Computed values

compound	functional	remark	Allen–Feldman thermal conductivity κAF at T = 600 K [W m⁻¹ K⁻¹]
a-Si0.05P0.15Te0.5S0.3	r²SCAN+rVV10	a learned potential made the glass; the alloy has partly unmixed; this method failed its lab check; its conductivities tend to be low	0.143